Simulation summary

thermal ALD of iridium on Ir(100) from (ethylcyclopentadienyl)(1,3-cyclohexadiene)iridium(I) with consecutive O$_2$ and H$_2$ pulses (doses: 10 Pa for 2 s then 100 Pa for 10 s then 100 Pa for 10 s, with 5 s purges, chd: 1,3-cyclohexadiene) was studied in a mean-field microkinetic model on optB88-vdW//rev-vdW-DF2 (worse than guessing on published processes) (remark: this model missed its lab check; the model has no sink for the precursor's carbon, so any that stays limits growth), where its lowest temperature of the ALD window (scanned from 50 to 400 °C) equals 50 °C.

an ABC-type thermal ALD process for CoSi on Co/Si-terminated CoSi(100) (A = CoCp2, B = SiCl$_4$, C = H$_2$) (doses: 10 Pa for 2 s then 100 Pa for 10 s then 100 Pa for 10 s, with 5 s purges) was studied in a mean-field microkinetic model on rev-vdW-DF2 (worse than guessing on published processes) (remark: this model missed its lab check; growth from the precursor alone may be false; the model has no sink for the precursor's carbon, so any that stays limits growth; rests on which adsorbates are assumed to crowd each other; the precursor may go on decomposing, so the real window may end far lower; the film may be impure), where its lowest temperature of the ALD window (scanned from 50 to 400 °C) equals 350 °C.

thermal Rh ALD on a Rh(100) surface with MeCpRh(CHD) as precursor and HCOOH as co-reactant (doses: 10 Pa for 2 s then 100 Pa for 10 s, with 5 s purges, chd: 1,3-cyclohexadiene) was studied in a mean-field microkinetic model on optB88-vdW//rev-vdW-DF2 (worse than guessing on published processes) (remark: this model missed its lab check; the model has no sink for the precursor's carbon, so any that stays limits growth; near this end, the cycles swing, perhaps falsely, and their mean is taken), where its lowest temperature of the ALD window (scanned from 50 to 400 °C) equals 375 °C.

Within a mean-field microkinetic model on optB88-vdW//rev-vdW-DF2 (worse than guessing on published processes), thermal ALD of MoSi2 on Mo/Si-terminated tetragonal MoSi2(110) from MoF5, then SiH3Cl (doses: 10 Pa for 2 s then 100 Pa for 10 s, with 5 s purges) (remark: this model missed its lab check; growth from the precursor alone may be false; some by-products' volatility is assumed; the window has gaps; a dose's limit may be the assumed depth at some temperatures) is found to have a lowest temperature of the ALD window (scanned from 50 to 400 °C) of 50 °C and a highest temperature of the ALD window (scanned from 50 to 400 °C) of 400 °C.